crystal; space group; system; method; remark; E_vac − E_VBM [eV]
InAl4P3Sb2(11-20) slab; No. 160; 4.1 Å slab; r²SCAN; -; 5.8
Sn3S2Se4; -; V_Sn⁰ (next to 1 S and 5 Se) in a sheet, 27 atoms per supercell; LAK; doubtful; 5.7
Zn2SnGeAs4(1 0 0) slab; No. 82; 14.4 Å slab; r²SCAN; -; 5.2
Ca2WO5(0 0 1) slab; No. 5; 10.7 Å slab; BEEF-vdW; -; 5.7